With HSE06, we obtain for Ba2(PO4)Br (Pbcm) a calculated minimum direct band gap of 5.92 eV.
Calculations on Ir<sub>5</sub>ULa<sub>12</sub>O<sub>36</sub> (P-1, No. 2) with r2SCAN yield a magnetic moment per atom of 0.06 μB per atom.
Calculations on Ta<sub>11</sub>TiHfBi<sub>3</sub>O<sub>36</sub> (P1, No. 1) with r2SCANh yield a calculated density of 8.79 g/cc and a formation energy with respect to competing phases of 34 meV per atom.
Calculations on CsAlO<sub>4</sub>Te (Pna2<sub>1</sub>, No. 33) with r2SCAN yield a calculated density of 4.14 g/cc, a formation energy with respect to competing phases of 34 meV per atom and a crystal binding energy relative to isolated atoms of 4.64 eV per atom.
Calculations on Ir6CdSn2B3 (P-62m) with r2SCAN yield a calculated density of 14.26 g/cc, a formation energy with respect to competing phases of 13 meV per atom, a crystal binding energy relative to isolated atoms of 5.97 eV per atom and a density of states at the Fermi level of 0.29 per eV per atom.
With r2SCAN, we obtain for the Co<sub>2</sub>ScB<sub>2</sub> (1 1 6) surface (I4/mmm, No. 139) (NM calculation) a work function Φ of 4.02 eV.
Calculations on Mg<sub>3</sub>Cu<sub>4</sub>TeO<sub>8</sub> (R-3m, No. 166) with r2SCAN+rVV10 yield a shear elastic modulus of 53 GPa and a Young's modulus of 140 GPa.
Calculations on the (112) surface of ScPt6Zn (P4/mmm) with r2SCAN (remark: on (112), O next to Sc, H to Pt and Sc) yield a DFT-r2SCAN reaction barrier for H<sub>2</sub>O dissociation from the adsorbed molecular precursor of 0.47 eV, an energy of the H<sub>2</sub>O dissociation transition state with the r2SCAN functional of -0.54 eV and an E<sub>FS</sub>(H<sub>2</sub>O dissociation, adjacent fragments, r²SCAN) of -1.26 eV.
With r2SCAN, we obtain for β-thorium(IV) silicate a mean surface energy of the equilibrium morphology of 0.96 J/m^2, a Wulff area ratio A<sub>hkl</sub>/A<sub>total</sub> for the dominant form of 51 %, a Wulff shape flatness of 1.06, a crystal elongation from the Wulff construction of 1.62, a sphericity of the Wulff shape of 0.87 and an energy of formation for a particle 5 nanometres in size of -3.511 eV per atom.
With r2SCAN+rVV10, we obtain for InTlP<sub>2</sub> (I-42d, No. 122) a V/N of 26.3 Å³ per atom.
Calculations on Ir<sub>2</sub>Bi<sub>5</sub>O<sub>12</sub> (C2/m, No. 12) with r2SCAN yield a bulk elastic modulus of 120 GPa.
With r2SCAN, we obtain for Mo<sub>2</sub>NbC<sub>2</sub>O<sub>2</sub> (P-3m1, No. 164) a V/N of 11.2 Å³ per atom.
Calculations on the (01-1) surface of Li6Ca3MgP2N8 (P1) with r2SCAN (remark: may be polar) yield a specific surface energy of 1.10 J/m^2.
Calculations on B1 magnesium monoxide with EOM-CCSD yield a mean F-center absorption energy (EOM-CCSD) of 5.76 eV, a lowest F-center absorption energy (EOM-CCSD) of 5.76 eV and an energy splitting ΔE of the F center's optical absorption band in EOM-CCSD of 0.00 eV.
Calculations on a neutral Ru vacancy in Ta3Ru8Sn5 (Cmmm) with r2SCAN yield a change in net spin moment caused by a single vacancy of 0.00 Bohr magnetons.
Calculations on interstitial C in TiFe3Si2 (P-3m1) with r2SCAN yield a binding energy of a single interstitial C atom of -3.54 eV, a ΔV<sub>rel</sub>(C_i) of 11.6 Å³ and a M<sub>tot</sub>(host cell + one C atom) − M<sub>tot</sub>(host cell) of 2 Bohr magnetons.
Calculations on HfRbAsS (R3m, No. 160) (elements: metals) with r2SCAN yield a minimum site-exchange energy of two unlike atoms of 4.53 eV.
With r2SCAN, we obtain for VNbO<sub>4</sub> (Cmmm, No. 65) a maximum magnetic moment on an individual atom of 1.47 Bohr magnetons, a saturation magnetisation μ_0M_s of 0.00 T and an energy advantage of parallel spin alignment over the best alternative arrangement of -12 meV per magnetic atom.
Calculations on interstitial H in CoNiSi4 (P4/mmm) with r2SCAN yield a binding energy of a single interstitial H atom of -1.16 eV, a ΔV<sub>rel</sub>(H_i) of 2.3 Å³ and a M<sub>tot</sub>(host cell + one H atom) − M<sub>tot</sub>(host cell) of 0.00 Bohr magnetons.
With r2SCAN, we obtain for ScBiO<sub>4</sub> (Pca2<sub>1</sub>, No. 29) a V/N of 13.5 Å³ per atom.
With r2SCAN, we obtain for polonium(IV) oxide (PoO<sub>2</sub>) (Pbca, No. 61) a bulk elastic modulus of 70 GPa.
Calculations on Ni<sub>9</sub>ThY<sub>2</sub> (R-3m, No. 166) with r2SCAN yield a calculated density of 9.06 g/cc, a formation energy with respect to competing phases of -5 meV per atom, a crystal binding energy relative to isolated atoms of 5.04 eV per atom and a density of states at the Fermi level of 0.91 per eV per atom.
Calculations on the (221) surface of Mn2NiPd5 (Cmmm) with r2SCAN yield a specific surface energy of 1.54 J/m^2.
With r2SCAN, we obtain for Mg4Hf3N7 (R3) a calculated density of 7.82 g/cc, a formation energy with respect to competing phases of 68 meV per atom, a crystal binding energy relative to isolated atoms of 5.73 eV per atom and a density of states at the Fermi level of 0.37 per eV per atom.
Calculations on Cr<sub>3</sub>In<sub>2</sub>O<sub>12</sub> (Ia-3d, No. 230) with r2SCAN yield a calculated density of 3.75 g/cc, a formation energy with respect to competing phases of 29 meV per atom and a crystal binding energy relative to isolated atoms of 4.66 eV per atom.
With r2SCAN, we obtain for Ag<sub>3</sub>Pt (I4/mmm, No. 139) a V/N of 16.6 Å³ per atom.
Calculations on AgP<sub>3</sub>O<sub>8</sub> (P-1, No. 2) with HSE06 yield a calculated bandgap of 4.47 eV.
With HSE06, we obtain for LuAP (lutetium orthoaluminate) an ε<sub>inf</sub> of 3.69, a lowest zone-center optical phonon frequency of 95 cm⁻¹ and a highest Γ-point phonon frequency including LO–TO splitting of 764 cm⁻¹.
Calculations on the neutral v<sub>Cd</sub> defect in CdRbAs (P4/nmm, No. 129) (cadmium-rich environment) with r2SCAN yield a defect formation enthalpy ΔH<sub>f</sub> of 1.61 eV.
With r2SCAN, we obtain for In<sub>2</sub>ScO<sub>2</sub> (P-3m1, No. 164) a ΔE<sub>f</sub> of -2.18 eV per atom.
Calculations on Ti<sub>15</sub>GaO<sub>32</sub> (Pm, No. 6) with r2SCAN+U yield a bulk elastic modulus of 191 GPa.
With r2SCAN, we obtain for Ta<sub>2</sub>Zr<sub>5</sub>Mg<sub>2</sub>N<sub>10</sub> (R-3m, No. 166) a calculated density of 7.39 g/cc, a formation energy with respect to competing phases of 91 meV per atom, a crystal binding energy relative to isolated atoms of 6.61 eV per atom and a density of states at the Fermi level of 0.16 per eV per atom.